- Rb10O3Br4 [I4/mmm]: r2SCAN+rVV10 bulk modulus K 19 GPa
- BaTe3 [P-421m]: HSE06 hybrid DFT formation energy from the elements -1.03 eV/atom
- Cu2HgO4 [P-1]: r2SCAN+rVV10 G-modulus 22 GPa, elastic modulus 61 GPa
- monoclinic Mo2ScO6 [P21, monoclinic]: r2SCAN+U total magnetic moment per atom 0.00 μ_B/atom
- W3Si4 [I4/mmm]: r2SCAN meta-GGA G-modulus 193 GPa, elastic modulus 459 GPa
- monoclinic GaCaLiN2 [P21/c, monoclinic]: HSE06 hybrid DFT computed band gap Eg 3.50 eV
- MnP-type NiSi [Pnma]: r2SCAN meta-GGA formation energy from the elements -0.47 eV/atom; vs measured: formation enthalpy -20.6 kcal/mol (298 K)
- triclinic NpH3CPO5 [P-1, triclinic]: r2SCAN+rVV10 formation energy from the elements -1.82 eV/atom
- MnFeAl [P4/nmm], (001) surface: r2SCAN meta-GGA (remark: on the Fe side of (001), next to Fe, at a higher saddle than the lowest, with the bond at 1.83 Å) r2SCAN TS energy for N2 dissociation relative to the gas-phase molecule and clean surface 0.751 eV
- NaBaSn [Imm2]: r2SCAN+rVV10 formation energy from the elements -0.55 eV/atom
- (20-1) monoclinic Ga3CuEr3 surface [C2/m, monoclinic]: r2SCAN meta-GGA adsorption energy of the undissociated CH4 molecule with the r²SCAN meta-GGA -0.20 eV
- rhombohedral Ga15InLa16O48 [R-3, rhombohedral]: HSE06 hybrid DFT cell volume per atom 11.9 Å³ per atom
- tetragonal Ir2Ni [I4/mmm, tetragonal]: r2SCAN meta-GGA bulk modulus K 318 GPa
- trigonal aluminum arsenate [P3121, trigonal]: derived from a search for surface states (r2SCAN) surface band gap as a percentage of the bulk gap at the semi-local level 92 %
- (11-20) rhombohedral GaCdAsS surface [R3m, rhombohedral]: band alignment in G0W0 (on r2SCAN's bands) G0W0 ionization potential 6.14 eV, G0W0 electron affinity of the most stable surface 4.49 eV
- Pb15VS48 [P1]: r2SCAN+rVV10 bulk modulus K 18 GPa